DFT results

At the r²SCAN+rVV10 level, the (11-20) surface of CuPt-ordered Ga2AsP (R3m) shows a surface energy σ of 0.93 J/m². According to r2SCAN meta-GGA, the (1 1 1) surface of Cs2WOF6 (Cm, no. 8) has a surface energy σ of 0.12 J/m². At the GGA-PBEsol level, the (0 0 1) surface of LiRhCuSb (P4/nmm, no. 129) shows a surface energy σ of 1.05 J/m². At the r2SCAN meta-GGA level, the (0 0 1) surface of Lu3SiSe2 (Immm, no. 71) shows a surface energy σ of 0.75 J/m². At the r2SCAN meta-GGA level, the (10-10) surface of WRuB4 (P-6m2, no. 187) shows a surface energy σ of 2.72 J/m². At the r2SCAN meta-GGA level, the (100) surface of LiPd3H4 (I4/mmm) shows a surface energy σ of 0.90 J/m². At the r2SCAN meta-GGA level, the (11-23) surface of BaSrV2O6 (P6_3/mmc, no. 194) shows a surface energy σ of 0.88 J/m². According to r2SCAN meta-GGA, the (0001) surface of PbSb2O6-type CaSb2O6 (P-31m) (remark: may be polar) has a surface energy σ of 2.23 J/m². According to r²SCAN+rVV10, the (0001) surface of 2H-SnS2 (P-3m1) has a surface energy σ of 0.14 J/m². According to r2SCAN meta-GGA, the (10-17) surface of Ag2NbSbO6 (R3, no. 146) has a surface energy σ of 0.58 J/m². According to r2SCAN meta-GGA, the (2 2 1) surface of NaYB8 (Cmmm, no. 65) has a surface energy σ of 1.87 J/m². At the r2SCAN meta-GGA level, the (10-11) surface of Nb12SnGe3 (R-3c, no. 167) shows a surface energy σ of 2.06 J/m². According to r2SCAN meta-GGA, the (10-12) surface of TiO2 (P-31m) has a surface energy σ of 0.75 J/m². In the lab, TiO2 (rutile, P42/mnm) shows a mean surface energy of 2.2 J/m² (calorimetry). According to r2SCAN meta-GGA, the (1 1 0) surface of cubic Gd2Ge2O7 (remark: may be polar) has a surface energy σ of 1.52 J/m². At the r2SCAN meta-GGA level, the (101) surface of PdPtS2 (Pmmm) shows a surface energy σ of 0.70 J/m². At the r2SCAN meta-GGA level, the (10-10) surface of LaNb7O19 (P321, no. 150) shows a surface energy σ of 1.12 J/m². At the r2SCAN meta-GGA level, the (11-21) surface of BaRu3Ge2 (P6/mmm, no. 191) shows a surface energy σ of 1.21 J/m². At the r2SCAN meta-GGA level, the (0001) surface of Cs3Bi2V3O12 (P6_3, no. 173) (remark: perhaps lowered by a distortion) shows a surface energy σ of 0.28 J/m². At the r2SCAN meta-GGA level, the (11-20) surface of OsBe (P-6m2) (remark: perhaps lowered by a distortion) shows a surface energy σ of 2.37 J/m². According to r2SCAN meta-GGA, the (1 0 0) surface of Ca6PbN2Se (Fm-3m, no. 225) (remark: may be polar) has a surface energy σ of 0.89 J/m². According to r²SCAN+rVV10, the (1 0 0) surface of TlInGaI3 (P2_1/m, no. 11) has a surface energy σ of 0.24 J/m². At the r²SCAN+U level, the (01-12) surface of Ni2Cr2Ti2O9 (P-3c1, no. 165) shows a surface energy σ of 1.37 J/m². At the r2SCAN meta-GGA level, the (3 1 0) surface of V2H (P4_2/mnm, no. 136) shows a surface energy σ of 1.94 J/m². At the r2SCAN meta-GGA level, the (100) surface of Hf3Ti2Nb5O15N5 (P21) shows a surface energy σ of 1.39 J/m². According to r2SCAN meta-GGA, the (110) surface of MgCoRhS4 (Imma) (no spin) has a surface energy σ of 0.83 J/m². According to r2SCAN meta-GGA, the (10-11) surface of MoZnGa3 (R-3m, no. 166) has a surface energy σ of 0.52 J/m². According to r2SCAN meta-GGA, the (02-21) surface of Au6SnGe3Si6P12 (R3m) (remark: may be polar) has a surface energy σ of 0.84 J/m². At the r²SCAN+rVV10 level, the (1 0 0) surface of MgSc2S4 thiospinel shows a surface energy σ of 0.76 J/m². At the r²SCAN+rVV10 level, the (1 1 0) surface of TaIrSi (F-43m, no. 216) shows a surface energy σ of 3.05 J/m². At the r2SCAN meta-GGA level, the (01-14) surface of Ti3Nb2C3N2 (P-3m1, no. 164) shows a surface energy σ of 2.02 J/m². According to r2SCAN meta-GGA, the (111) surface of CsAuSi2Cl6 (Pa-3) has a surface energy σ of 0.11 J/m². According to r²SCAN+rVV10, the (0001) surface of Sb5Te4 (P-3m1, no. 164) has a surface energy σ of 0.26 J/m².